compound  symmetry  case  functional  result  measured
wurtzite GaN  -  ε<sub>biax</sub> = +2% in the (0001) plane  GLLB-SC  electron effective mass m* 0.18 mₑ  unstrained GaN (wurtzite, P63mc): electron mass 0.2 m_e (300 K)
NbNCl  Pmn2<sub>1</sub>, no. 31  -  SevenNet-0 (machine-learned potential)  bulk modulus B 12 GPa  -